Simulation summary

Formula; Symmetry; System; Functional; Remark; Result
HfZr₂NbN₄; P4/mmm; (110) surface plane, 11.2 Å film; SG4; doubtful: it includes the strain energy of another functional's geometry; surface energy σ 1.6 J/m²
ordered GaP₀.₆As₀.₄; Cm; Se substitutional on As (site 2 of 2), 1 in 6; r²SCAN; -; "a-axis lattice constant 13.01 angstrom; unit-cell parameter b 3.924 angstrom; lattice constant c 9.592 angstrom; average distance from the dopant site to its 4 nearest neighbors 2.546 angstrom; relative variation of the volume per atom 0.817 %"